First-principles data

Compound, Symmetry, Case, Functional, Result
Rh3Ge2, P-3m1, -, GGA-PBEsol, ρλ perpendicular to the c-axis 14.59 10⁻¹⁶ Ω m²; ρλ product along [001] 14.42 10⁻¹⁶ Ω m²; Poisson's ratio ν_H in the Hill approximation 0.337; polycrystalline longitudinal sound velocity 5.423 km s⁻¹; polycrystalline shear wave velocity 2.690 km s⁻¹; θ_D from elastic constants 366.2 K
MgAuCu2, I4/mmm, -, r²SCAN, ρλ perpendicular to the c-axis 9.070 10⁻¹⁶ Ω m²; ρλ product along [001] 7.132 10⁻¹⁶ Ω m²
Al3RuTa2, R-3m, -, GGA-PBEsol, ρλ perpendicular to the c-axis 10.23 10⁻¹⁶ Ω m²; ρλ product along [001] 16.26 10⁻¹⁶ Ω m²; Poisson's ratio ν_H in the Hill approximation 0.267; polycrystalline longitudinal sound velocity 5.791 km s⁻¹; polycrystalline shear wave velocity 3.267 km s⁻¹; θ_D from elastic constants 437.3 K
YCa2S3, P-3m1, -, GGA-PBEsol, ρλ perpendicular to the c-axis 20.17 10⁻¹⁶ Ω m²; ρλ product along [001] 106.2 10⁻¹⁶ Ω m²; Poisson's ratio ν_H in the Hill approximation 0.228; polycrystalline longitudinal sound velocity 6.376 km s⁻¹; polycrystalline shear wave velocity 3.784 km s⁻¹; θ_D from elastic constants 449.1 K
GaRuY, P-6m2, -, r²SCAN, ρλ perpendicular to the c-axis 8.743 10⁻¹⁶ Ω m²; ρλ product along [001] 23.93 10⁻¹⁶ Ω m²
CaRhP, P63/mmc, -, GGA-PBEsol, ρλ perpendicular to the c-axis 7.862 10⁻¹⁶ Ω m²; ρλ product along [001] 30.89 10⁻¹⁶ Ω m²; Poisson's ratio ν_H in the Hill approximation 0.350; polycrystalline longitudinal sound velocity 5.304 km s⁻¹; polycrystalline shear wave velocity 2.549 km s⁻¹; θ_D from elastic constants 319.4 K
V3Ti, P4/mmm, -, r²SCAN, ρλ perpendicular to the c-axis 3.866 10⁻¹⁶ Ω m²; ρλ product along [001] 3.661 10⁻¹⁶ Ω m²
SrCaNiGa, R3m, -, r²SCAN, ρλ perpendicular to the c-axis 12.24 10⁻¹⁶ Ω m²; ρλ product along [001] 19.58 10⁻¹⁶ Ω m²
Si2CGe, P-4m2, at 10 GPa, GGA-PBEsol, ρλ perpendicular to the c-axis 14.79 10⁻¹⁶ Ω m²; ρλ product along [001] 42.73 10⁻¹⁶ Ω m²
AgCdZrHf, P4mm, -, r²SCAN, ρλ perpendicular to the c-axis 19.12 10⁻¹⁶ Ω m²; ρλ product along [001] 19.26 10⁻¹⁶ Ω m²
ScZrRuCu, P4mm, -, GGA-PBEsol, ρλ perpendicular to the c-axis 9.312 10⁻¹⁶ Ω m²; ρλ product along [001] 9.520 10⁻¹⁶ Ω m²; Poisson's ratio ν_H in the Hill approximation 0.322; polycrystalline longitudinal sound velocity 5.229 km s⁻¹; polycrystalline shear wave velocity 2.681 km s⁻¹; θ_D from elastic constants 350.1 K
ScPdAg, I4mm, on the lattice of ScAuAg, r²SCAN, ρλ perpendicular to the c-axis 14.14 10⁻¹⁶ Ω m²; ρλ product along [001] 10.88 10⁻¹⁶ Ω m²
Ru3Nb2Ca, P4/mmm, -, GGA-PBEsol, ρλ perpendicular to the c-axis 30.57 10⁻¹⁶ Ω m²; ρλ product along [001] 33.92 10⁻¹⁶ Ω m²; Poisson's ratio ν_H in the Hill approximation 0.286; polycrystalline longitudinal sound velocity 5.290 km s⁻¹; polycrystalline shear wave velocity 2.896 km s⁻¹; θ_D from elastic constants 375.2 K
HfW2C2, R-3m, -, GGA-PBEsol, ρλ perpendicular to the c-axis 8.559 10⁻¹⁶ Ω m²; ρλ product along [001] 8.077 10⁻¹⁶ Ω m²; Poisson's ratio ν_H in the Hill approximation 0.272; polycrystalline longitudinal sound velocity 5.844 km s⁻¹; polycrystalline shear wave velocity 3.271 km s⁻¹; θ_D from elastic constants 471.5 K
SnAu2Sc, I4/mmm, -, r²SCAN, ρλ perpendicular to the c-axis 11.85 10⁻¹⁶ Ω m²; ρλ product along [001] 11.88 10⁻¹⁶ Ω m²
SnZn2La3, P4/mmm, -, GGA-PBEsol, ρλ perpendicular to the c-axis 15.13 10⁻¹⁶ Ω m²; ρλ product along [001] 17.48 10⁻¹⁶ Ω m²; Poisson's ratio ν_H in the Hill approximation 0.316; polycrystalline longitudinal sound velocity 3.464 km s⁻¹; polycrystalline shear wave velocity 1.796 km s⁻¹; θ_D from elastic constants 200.8 K